Calculated properties

| Crystal | Case | Functional | Remark | s-orbital spin population in the atom's PAW sphere [electrons] | α minus β p-electron population in the atom's PAW sphere [electrons] | d-orbital spin population in the atom's PAW sphere [electrons] |
|---|---|---|---|---|---|---|
| amorphous InGaZnO4 of low density (4.75 g/cm³) | In atom (neighbours O at 2.08, 2.11, 2.27 and 2.39 Å; nearest metal Ga at 3.07 Å; 2.01 Å from the defect) with the most spin in its sphere at an O vacancy (charge +1; the missing O was bonded to 3 In and 1 Ga; nearest metals In at 2.0 Å, In at 2.3 Å, In at 2.5 Å, Ga at 2.7 Å and Zn at 3.5 Å) | HSE06 on r2SCAN geometries | a learned potential made the glass; this form is never the stable one in HSE06 | 0.139 | 0.070 | 0.007 |